First-principles data

## H-terminated Si(100)-(2×1) with one H per dimer atom, reaction Si-H* + HfI4 → Si-HfI3* + HI (ligand exchange on a hydrogen-ended surface), 1.18 nm² simulation cell
transition-state theory on r2SCAN+rVV10 results
remark: not checked against measurements
base-10 logarithm of the per-site rate (s⁻¹, per free site) of barrier crossing from the gas at 1 Torr and 100 °C: -16.7
base-10 logarithm of the per-site rate (s⁻¹, per free site) of barrier crossing from the gas at 1 Torr and 200 °C: -13.0
base-10 logarithm of the per-site rate (s⁻¹, per free site) of barrier crossing from the gas at 1 Torr and 300 °C: -10.6
base-10 logarithm of the per-site rate (s⁻¹, per free site) of barrier crossing from the gas at 1 Torr and 400 °C: -8.9
log10 k (s⁻¹) for barrier crossing from the adsorbed state, 100 °C: -9.2
log10 k (s⁻¹) for barrier crossing from the adsorbed state, 200 °C: -4.4

## alpha-cristobalite SiO₂ (101) surface, single silanol coverage 4.9 /nm², reaction O-HfCl3* + H2O → O-HfCl2(OH)* + HCl (co-reactant's ligand exchange; following O-H* + HfCl4 → O-HfCl3* + HCl; the grafted Hf is bonded to one O and one OH of the surface), 1.63 nm² simulation cell
transition-state theory on HSE06-D3(BJ)//r2SCAN+rVV10 results
remark: r2SCAN+rVV10 missed its lab check on barriers; the products lie above the transition state
base-10 logarithm of the per-site rate (s⁻¹, per free site) of barrier crossing from the gas at 1 Torr and 200 °C: 2.1
base-10 logarithm of the per-site rate (s⁻¹, per free site) of barrier crossing from the gas at 1 Torr and 300 °C: 2.3
base-10 logarithm of the per-site rate (s⁻¹, per free site) of barrier crossing from the gas at 1 Torr and 400 °C: 2.4
log10 k (s⁻¹) for barrier crossing from the adsorbed state, 100 °C: 0.9
log10 k (s⁻¹) for barrier crossing from the adsorbed state, 200 °C: 3.6
log10 k (s⁻¹) for barrier crossing from the adsorbed state, 300 °C: 5.4